First-principles data

r2SCAN+rVV10 on rev-vdW-DF2 geometries predicts that an ordered monolayer of the phosphonic acid C11H25O3P (R-PO(OH)2 → RPO3H* + ½ H2, R = undecyl) on pristine Co(0001) (4.76 molecules per nm², 1 per cell) (remark: not checked against measurements; uncertain by about 0.2 μB) has a change in the ferromagnetic slab's spin moment on coating of 0.3 μB per molecule.